Simulation summary

HSE06 run on sinoite (disilicon dinitride oxide), (V_{N}–Al_{Si}) defect complex, charge -1, spin 1/2, about C1 symmetry, nucleus: Si with 1 O at 1.65 Å and 2 N at 1.74 to 1.76 Å, with the most spin (remark: the isotropic part lacks core polarization) finished: isotropic HFCC of ²⁹Si = -712 MHz, ²⁹Si anisotropic hyperfine parameter b (with A∥ = a + 2b) = -37.2 MHz
ωB97M-V//r2SCAN+rVV10 run on bare α-Al2O3(0001), reaction Al(CF3COO)* + CF3COOH(g) → Al(CF3COO)2* + H* (on O) at a top Al atom (originally bonded to 3 O), 1.37 nm² cell (remark: not checked against measurements; a state may be metastable) finished: ligand-uptake reaction energy = -3.15 eV